Al3YN4 (Pm-3m, No. 221) (lattice parameters set to ScAl3N4 values) was studied in GW (G₀W₀@PBE), where its calculated smallest direct gap equals 2.717 eV.
Within PBE, a sheet of WSeS (+2.25% uniaxial strain along a shortest lattice vector, other dimensions held) is found to have a hole mass (harmonic mean over directions) of 0.594 m_e, an energy relative to the unstrained cell of 5.868 meV/atom and a uniaxial stress, positive in tension of 2.748 N/m.
Within PBE+D3(BJ), K3SI (R3, No. 146) is found to have a hole mass (harmonic mean over directions) of 1.498 m_e, a shear modulus (Hill average) of 5.42 GPa, a Young's modulus (Hill average) of 14.30 GPa, an elastic constant C11 of 20.60 GPa and an elastic constant C12 of 10.46 GPa.
Within GFN1-xTB (tight binding), ordered Si0.5Ge0.25Sn0.25 (P3m1, No. 156) ((11-20) in-plane biaxial strain of +1.6%) is found to have an energy relative to the unstrained cell of 4.055 meV/atom and a mean in-plane stress, positive in tension of 1.677 GPa.
Within PBE, Al2GaAs3 (P3m1, No. 156) is found to have a hole mass (harmonic mean over directions) of 0.163 m_e.
Within PET-MAD-S 1.6 (machine-learned potential), Ni2NBr (P-4m2, No. 115) (remark: doubtful: it relaxed to a cell whose proportions differ from the given one's by over 8%) is found to have a lowest optical phonon at the zone centre (negative if imaginary) of 118.5 cm⁻¹.
Within PBE+D3(BJ), ReMoS4 (P-6m2, No. 187) is found to have a density of 6.682 g/cm³, a mean distance to the nearest neighbour of 2.399 Å, a lattice constant a of 3.140 Å, a lattice constant c of 11.95 Å and a mean distance from the S site to its 3 nearest neighbours of 2.399 Å.
Within PBEsol, ordered Ge0.75Si0.25O2 (R-3, No. 148) ((0001) in-plane biaxial strain of +1.2%) is found to have a strain normal to the (0001) plane of -0.679 %.
Within PBEsol, orthorhombic lanthanum manganite is found to have a density of states within about 0.4 eV of the Fermi level of 0.227 states/eV per atom, a spin polarisation near the Fermi level of 1.03 % and a largest spin moment on one atom of 3.125 μB. In the lab, it shows an ordered moment of 3.7 μB (orthorhombic, for Mn, 4.2 K).
Within MS2, NiPtGe (Pm, No. 6) ((010) in-plane biaxial strain of -1.6%) is found to have a density of states within about 0.4 eV of the Fermi level of 0.299 states/eV per atom.
VWC2 (Pmm2, No. 25) (under biaxial strain of +3% in the (001) plane, other dimensions fixed) was studied in PBE, where its calculated band gap equals 0.00 eV.
Within PBE, a 2D slab of SnSSe (uniaxial strain εyy = -1.5%, y in-plane and ⊥ shortest lattice vector) (remark: doubtful) is found to have an ionization energy of 6.29 eV.